RPBE at r2SCAN's lattice gives a substitutional oxygen impurity at the carbon site paired with antisite carbon on the silicon sublattice in zinc blende silicon carbide (3C, charge state +1, point group C3v) a mean distance from C to 3 C neighbours (for the defect's C) of 1.558 Å and a mean distance from O to 3 Si neighbours (for the defect's O) of 1.849 Å.